First-principles data

We ran PBEsol on HSE06 geometries on C on O's site in MgO in Fm-3m (charge +3, spin 1/2, about Cs symmetry, nucleus: Mg with 5 O at 1.96 to 2.15 Å and 1 C at 2.19 Å, 2.19 Å from the atom with the most spin, mean of 2 alike) (remark: this charge is never the stable one; the sign means little, as η is near 1) and found that its C_Q(²⁵Mg) is 2.18 MHz.